Calculations on Ag<sub>2</sub>PdF<sub>4</sub> (No. 139) with DFT-r2SCAN yield a dE_g/dP of 2.4 meV/GPa, a calculated volumetric deformation potential of the energy gap of -0.12 eV, a calculated dE_g^dir/d ln V of 3.26 eV and an inverse volume compressibility of 48.5 GPa.

With r²SCAN+rVV10, we obtain for MnPtS<sub>4</sub> (No. 12) a dE_g/dP of -176 meV/GPa, a calculated volumetric deformation potential of the energy gap of 4.61 eV, a calculated dE_g^dir/d ln V of 3.87 eV, a logarithmic volume derivative of the magnetic moment of 0.24 and an inverse volume compressibility of 26.3 GPa.

With r²SCAN+rVV10, we obtain for Sn<sub>2</sub>As<sub>2</sub>Se<sub>5</sub> (No. 164) a dE_g/dP of -19.0 meV/GPa, a calculated volumetric deformation potential of the energy gap of 0.76 eV, a calculated dE_g^dir/d ln V of 0.85 eV and an inverse volume compressibility of 40.2 GPa.

With r²SCAN+rVV10, we obtain for C<sub>26</sub>H<sub>34</sub>Br<sub>2</sub>N<sub>2</sub> (No. 2) a dE_g/dP of -57.9 meV/GPa, a calculated volumetric deformation potential of the energy gap of 0.60 eV, a calculated dE_g^dir/d ln V of 0.45 eV and an inverse volume compressibility of 10.3 GPa.

Calculations on NaClO<sub>2</sub>·3H<sub>2</sub>O (No. 2) with r²SCAN+rVV10 yield a dE_g/dP of 58.6 meV/GPa, a calculated volumetric deformation potential of the energy gap of -0.95 eV, a calculated dE_g^dir/d ln V of -1.26 eV and an inverse volume compressibility of 16.2 GPa.

Calculations on CaB<sub>12</sub>H<sub>12</sub> (No. 15) with DFT-r2SCAN yield a dE_g/dP of 115 meV/GPa, a calculated volumetric deformation potential of the energy gap of -2.47 eV, a calculated dE_g^dir/d ln V of -2.59 eV and an inverse volume compressibility of 21.4 GPa.

Calculations on Ag<sub>5</sub>Cr<sub>2</sub>F<sub>12</sub> (No. 12) with r²SCAN+U yield a dE_g/dP of -12.0 meV/GPa, a calculated volumetric deformation potential of the energy gap of 0.65 eV, a calculated dE_g^dir/d ln V of 0.32 eV, a logarithmic volume derivative of the magnetic moment of 0.08 and an inverse volume compressibility of 53.7 GPa.

With DFT-r2SCAN, we obtain for InCr<sub>5</sub>S<sub>8</sub> (No. 12) a dE_g/dP of -33.2 meV/GPa, a calculated volumetric deformation potential of the energy gap of 1.98 eV, a calculated dE_g^dir/d ln V of 1.89 eV, a logarithmic volume derivative of the magnetic moment of 0.31 and an inverse volume compressibility of 59.7 GPa.